DFT results

We ran r2SCAN+SOC on the (110) surface of tetragonal Mg₃HfAu₄ (space group P4/mmm) (4.6 Å film) (remark: doubtful: it includes the strain energy of another functional's geometry) and found that its surface energy is 1.09 J/m². We ran TM on the (110) surface of tetragonal NiAgAl₂ (space group P4/mmm) (10.2 Å film) (remark: doubtful: it includes the strain energy of another functional's geometry) and found that its surface energy is 1.63 J/m². When the (100) surface of Sr2As (space group I4/mmm) (9.5 Å film) is calculated with optB88-vdW (remark: doubtful: it includes the strain energy of another functional's geometry), the surface energy is 0.50 J/m². When the (010) surface of orthorhombic Pb₂SnSe₃ (space group Cmmm) (9.1 Å film) is calculated with MACE-MPA-0 (machine-learned potential), the surface energy is 0.23 J/m². When the (112̄0) surface of rhombohedral YScPd₄Sn₂ (space group R3̄m) (6.9 Å film) is calculated with OFR2 (remark: doubtful: it includes the strain energy of another functional's geometry), the surface energy is 1.21 J/m². We ran HSEsol+SOC on the (10-10) surface of NbAu2 (space group P6/mmm) (8.0 Å film) (remark: doubtful: it includes the strain energy of another functional's geometry) and found that its surface energy is 2.47 J/m². When the (001) surface of tetragonal ZrIr₂ (space group I4₁/amd) (18.5 Å film) is calculated with r2SCAN+SOC (remark: doubtful: it includes the strain energy of another functional's geometry), the surface energy is 2.56 J/m². We ran HSE06 on the (101̄0) surface of hexagonal Au₂Ag₇ (space group P6̄2m) (20.6 Å film) (remark: doubtful: it includes the strain energy of another functional's geometry) and found that its surface energy is 0.76 J/m². We ran EAM (force field) on the (110) surface of tetragonal Ni₄Cu (space group I4/m) (3.9 Å film) and found that its surface energy is 2.17 J/m². We ran PBEsol on the (111) surface of cubic UIr₃ (space group Pm3̄m) (6.9 Å film) and found that its surface energy is 2.45 J/m². When the (100) surface of tetragonal MgPt₂In (space group I4/mmm) (4.2 Å film) is calculated with r2SCAN+rVV10, the surface energy is 1.51 J/m². We ran MACE-MPA-0 (machine-learned potential) on the (101̄0) surface of rhombohedral Ca₄Pt₃Ag (space group R3̄m) (7.1 Å film) and found that its surface energy is 0.76 J/m². We ran PBEsol on the (100) surface of α-sodium monouranate (11.4 Å film) and found that its surface energy is 0.52 J/m². We ran HSEsol on the (101̄0) surface of trigonal Sc₃AgIn₂ (space group P3̄m1) (4.3 Å film) (remark: doubtful: it includes the strain energy of another functional's geometry) and found that its surface energy is 1.38 J/m². When the (100) surface of MgPt2Al (space group I4/mmm) (10.2 Å film) is calculated with LDA (remark: doubtful: it includes the strain energy of another functional's geometry), the surface energy is 1.72 J/m². We ran PBEsol on the (100) surface of orthorhombic GaAlNAs (space group Pmn2₁) (6.9 Å film) and found that its surface energy is 0.77 J/m². We ran SOGGA on the (0001) surface of RhPt3Sb8 (space group R-3) (7.4 Å film) and found that its surface energy is 1.20 J/m². When the (110) surface of cubic Ti₂MoPd (space group Fm3̄m) (4.4 Å film) is calculated with PBEsol, the surface energy is 2.26 J/m². We ran PET-OMAD-S (machine-learned potential) on the (010) surface of Pb5SSe3Te (space group Cm) (4.3 Å film) and found that its surface energy is 0.26 J/m². We ran MACE-MPA-0 (machine-learned potential) on the (110) surface of RuNi4Al5 (space group P4/mmm) (4.1 Å film) and found that its surface energy is 1.75 J/m². We ran HSE06 on the (010) surface of orthorhombic Ag₂NiGaF₈ (space group Cmmm) (7.4 Å film) (remark: doubtful: it includes the strain energy of another functional's geometry) and found that its surface energy is 0.11 J/m². We ran MACE-MPA-0 (machine-learned potential) on the (100) surface of tetragonal BaCo₂B₂ (space group I4/mmm) (12.6 Å film) and found that its surface energy is 1.26 J/m². We ran r2SCAN+D3(BJ)-ATM on the (112̄0) surface of rhombohedral ordered In₀.₅Ga₀.₅F₃ (space group R3̄) (10.3 Å film) and found that its surface energy is 0.92 J/m². We ran r2SCAN on the (100) surface of tetragonal perovskite cesium strontium chloride (11.6 Å film) and found that its surface energy is 0.27 J/m². When the (0001) surface of hexagonal Cu₃Ge (tricopper germanide) (space group P6₃/mmc) (12.5 Å film) is calculated with MACE-MPA-0 (machine-learned potential), the surface energy is 0.89 J/m². When the (001) surface of SrZnGa2 (space group Cmcm) (10.1 Å film) is calculated with HSE06 (remark: doubtful: it includes the strain energy of another functional's geometry), the surface energy is 0.94 J/m². We ran HSE06 on the (112̄0) surface of rhombohedral ZnGa₄As₄S (space group R3m) (4.0 Å film) and found that its surface energy is 0.48 J/m². When the (112̄0) surface of rhombohedral PtAg₂Cu₃ (space group R3m) (8.1 Å film) is calculated with HSE06 (remark: doubtful: it includes the strain energy of another functional's geometry), the surface energy is 1.30 J/m². When the (001) surface of orthorhombic BaCdS₂ (space group Pnma) (6.9 Å film) is calculated with HSE06 (remark: doubtful: it includes the strain energy of another functional's geometry), the surface energy is 0.45 J/m². When the (001) surface of monoclinic ordered InAs₀.₆Sb₀.₄ (space group C2/m) (13.1 Å film) is calculated with LDA (remark: doubtful: it includes the strain energy of another functional's geometry), the surface energy is 0.51 J/m². When the (001) surface of η-AuSn₄ (space group Ccce) (13.0 Å film) is calculated with r2SCAN, the surface energy is 0.47 J/m². We ran PBEsol on the (0001) surface of TaZn3 (space group P63/mmc) (11.1 Å film) and found that its surface energy is 2.02 J/m².